ZrPdIn₂, (001)-oriented slab, about 10 Å thick (on the ordered crystal's own axes), with Tl for the outermost In
functional: MVS
work function: 4.06 eV

rhombohedral HfZrTi₂N₄ (#166), neutral point defect Hᵢ, 32-atom cell
functional: HSE06 hybrid DFT
density of states within about 0.4 eV of the Fermi level: 0.311 states/eV per atom

tetragonal Nb₃WMo₄ (#123), neutral point defect V_Mo (14-fold site), 32-atom cell, from the pure elements
functional: rMS-RPBEl
remark: doubtful: it includes the strain energy of another functional's geometry
formation energy: 3.87 eV

Nb2Cu (I4/mcm), (100) surface, 12.5 Å film
functional: HSE06 hybrid DFT
work function: 3.69 eV

tetragonal Rh₃Pt₅ (#139)
functional: HSE06 hybrid DFT
density of states within about 0.4 eV of the Fermi level: 1.190 states/eV per atom

In3Te4 (R-3m), Ga substituting for In (site 1 of 2), 1 in 12
functional: optPBE-vdW
density of states within about 0.4 eV of the Fermi level: 0.307 states/eV per atom

trigonal Sc₃HfC₂Sb₂(112̄0) slab (#156), 8.4 Å film
functional: DFT (PBEsol)
remark: doubtful: this method may have relaxed the cell to another structure than the given one
work function: 3.49 eV

SrMg5Bi4 (P-3m1)
functional: PBE0
calculated widest gap near the Fermi level: 1.144 eV
calculated gap between filled and empty levels: 1.144 eV

orthorhombic La₂Ir₃CuAl₄ (#21), neutral point defect Cu_Al (site 1 of 3), 30-atom cell
functional: r2SCAN+SOC
density of states within about 0.4 eV of the Fermi level: 0.591 states/eV per atom

Cu2ZnSiS3Se (Cm), (010) surface, 7.4 Å film
functional: HSE06 hybrid DFT
calculated band gap: 2.85 eV

PbZrO3 (Pbam), Ti substituting for Zr, 1 in 8
functional: DFT (PBEsol)
substitution energy: 1.01 eV

trigonal TlPtAsO₆(112̄0) slab (#149), 7.6 Å film
functional: HSE06 hybrid DFT
ionization energy: 7.95 eV